DFT results

| formula | symmetry | functional | remark | volume [Å³ per atom] |
|---|---|---|---|---|
| AgFeBa2O6 | Fm-3m | AM05 | not the ground state | 12.9 |